Calculated properties

Calculations on the 99Ru Mössbauer parameters of intermetallic La<sub>3</sub>RuCu [P-1, #2] with r²SCAN yield an isomer shift at Ru nuclei with respect to a metallic Ru absorber of 0.01 mm/s, a quadrupolar coupling constant at the Ru nucleus of -1.02 mm/s, an electric field gradient V<sub>zz</sub> at Ru of -13.2 ×10²¹ V/m² and a ruthenium electric field gradient (EFG) asymmetry parameter of 0.92.